Simulation summary

crystal & symmetry & case & theory & remark & result & expt. \\
\hline
TaMoGe2Si2 & I41md & - & PBE & - & ΔE$_{f}$ -0.27 eV per atom & - \\
(110) zinc blende indium monoantimonide surface & - & 11.4-Å-thick slab & LDA & - & calculated VBM–CBM gap 0.51 eV & bulk InSb (sphalerite, F-43m): band gap 0.18 eV (at Γ) \\
beta-Si3N4 & P63/m & C substituting for N (site 1 of 2), 6.25% C & PBEsol & - & total spin magnetic moment of the cell 1 μ_B; maximum site-projected spin moment 0.349 μ_B & - \\
indium(II) sulfide & - & two-dimensional structure & PBE & - & lattice constant a 3.949 Å; cell parameter along the b axis 11.06 Å; ⟨d$_{NN}$⟩ 2.548 Å; distance between the outermost atomic planes 3.123 Å; average distance from S to its 3 nearest neighbors 2.565 Å & - \\
SrCaC2O6 & Pmc21 & - & PBE & - & ΔE$_{f}$ -2.31 eV per atom & - \\
(110) thortveitite-type scandium pyrosilicate surface & - & 15.2-Å-thick slab & LDA & doubtful: it includes the strain energy of another functional's geometry & surface formation energy 1.18 J m⁻² & - \\
(001) rock salt germanium carbide surface & #225 & 10.8-Å-thick slab & WC & - & electronic density of states near the Fermi level (within about 0.2 eV) 0.348 states/eV per atom & - \\
TiCoGe & #157 & - & PBEsol & - & electronic density of states near the Fermi level (within about 0.4 eV) 0.785 states/eV per atom; spin polarization around the Fermi energy 2.29 %; maximum site-projected spin moment 0.115 μ_B & - \\